Task: estimate the LDA result for Co₂PdNi (Cmmm, No. 65).
Answer: electronic density of states near the Fermi level (within about 0.2 eV) 1.165 states/eV per atom, average Fermi velocity 3.081 10⁵ m/s, spin polarisation in the vicinity of the Fermi level -74.97 % and maximum spin magnetic moment on a single atom 1.780 μB

Task: estimate the PBE result for a free-standing 2D crystal of VSnSe₄.
Answer: electronic density of states near the Fermi level (within about 0.2 eV) 0.505 states/eV per atom, spin polarisation in the vicinity of the Fermi level 67.55 % and maximum spin magnetic moment on a single atom 1.064 μB